DFT results

Compound; Space group; Case; Method; Result
Na2TiF6; P-31m; -; DFT-HSE06; calculated smallest direct gap 7.176 eV
GaAl2N3; C222; -; DFT-PBEsol; bulk modulus 198 GPa
ZrGeO4; Cmmm; under 4 GPa; rSCAN; calculated smallest direct gap 2.022 eV
ZrTiSi2; Amm2; -; PBEsol+DMFT; "largest lasting moment of a d shell in the paramagnet 0.076 μB; largest instantaneous moment of a d shell 1.627 μB; mass enhancement of the quasiparticles 1.098"